Computed values

## La4InGaN2 in P-6m2
MACE-MPA-0 (machine-learned potential) results
bulk modulus K: 51 GPa

## CdScPS in R3m, with the lattice vectors of CdInPS
GGA-PBEsol results
bulk modulus K: 62 GPa

## Y4CuO7 in C2/m
GGA-PBEsol results
bulk modulus K: 142 GPa

## Zr4SiCdC2 in P-6m2
PET-MAD-S 1.6 (machine-learned potential) results
bulk modulus K: 121 GPa